Calculated properties

Task: estimate the r2SCAN+rVV10 result for SiO2 (space group P3121).
Answer: calculated density 2.71 g/cm^3 and E_coh 6.56 eV atom⁻¹
Measurements on it find a density of 2.65 g/cm³ (β-quartz (low-temperature form, trigonal), 293 K) and a cohesive energy of 434 kcal/mol (quartz).